Computed values

Formula	Space group	Method	Result
CrMnIr2	P4/mmm	DFT-r2SCAN	N(EF) including spin-orbit coupling 0.76 per eV per atom; cohesive energy with SOC 5.25 eV atom⁻¹
MnAu6Zn	C2/m	DFT-r2SCAN	N(EF) including spin-orbit coupling 0.34 per eV per atom